First-principles data

(100) BaMgSi surface (P4/nmm), 6.9 Å film; DFT (PBEsol); workfunction 3.2 eV
NaCl-type aluminium phosphide; PET-OMat-S (machine-learned potential); bulk elastic modulus 96 GPa [expt.: AlP (F-43m): bulk modulus = 95 GPa]
BiSbSeTe2 (R3m); PET-OMAD-S+D3(BJ) (machine-learned potential) (remark: without LO-TO splitting); top zone-centre optical mode 170 cm⁻¹
low quartz (silicon dioxide), (0001) slab, 18.4 Å film; PBE+D3; ionization energy 8.4 eV [expt.: SiO2 (amorphous): ionisation energy = 9.4 eV]
(11-20) NiCuAl surface (P3m1), 5.3 Å film; DFT (PBEsol); average nearest-neighbor distance 2.374 angstrom; height difference between the highest and lowest nuclei in the film 4.261 angstrom; shortest interatomic contact 2.308 angstrom
Na4Br3Cl (Pm-3m); DFT (PBE) (remark: doubtful: it includes the strain energy of another functional's geometry); E_mix (ref. NaCl and NaBr, both Fm-3m) 8.124 meV/atom
Mg2AlTaO6 (Fm-3m); DFT (PBE); average electron effective mass 0.30 m_0
ZrSn2S5Se (P3m1), arsenic atom occupying a sulfur lattice site (site 2 of 5), 5% As; TPSS (remark: doubtful: the moment doesn't fit the electron count, so bands are partly filled on this k-mesh); net spin magnetisation per cell 0.778 μ_B; largest local magnetic moment (spin contribution) 0.210 μ_B